We ran DD-PBE0 on HSE06 geometries on a carbon–niobium defect pair (CO–NbHf) in monoclinic HfO2 (charge -2, spin 1/2, on the O site with 4 Hf at a mean 2.20 Å, about C1 symmetry, nucleus: Nb with 1 C at 1.99 Å and 6 O at 2.10 to 2.36 Å, part of the defect and with the most spin) (remark: transition-metal guests' couplings missed their lab check; the orbital term is left out, and may be large) and found that its anisotropic hyperfine constant b of ⁹³Nb (A∥ = a + 2b) is -94.1 MHz. We ran PBEsol on HSE06 geometries on a niobium–vacancy defect pair (NbZr–VO) in monoclinic O2Zr in P21/c (charge -2, spin 1/2, on the O site with 4 Zr at a mean 2.21 Å, about C1 symmetry, nucleus: Nb with 6 O at 2.07 to 2.36 Å, part of the defect and with the most spin) (remark: transition-metal guests' couplings missed their lab check; the orbital term is left out, and may be large) and found that its anisotropic hyperfine constant b of ⁹³Nb (A∥ = a + 2b) is -60.1 MHz.